According to r²SCAN, MnSO4 (Cmcm) (+1.5% shear strain between [010] and [100]) has a mean distance to the nearest neighbour of 1.577 Å, a shortest distance from O to its first shell of neighbours of 1.457 Å and a longest distance from O to its first shell of neighbours of 1.497 Å.
At the GGA-PBEsol level, Mn13Co2 (C2/m) (at 5 GPa) (remark: doubtful) shows a density of states within about 0.4 eV of the Fermi level of 1.343 states/eV per atom, a spin polarisation near the Fermi level of 8.25 % and a largest spin moment on one atom of 1.144 μB.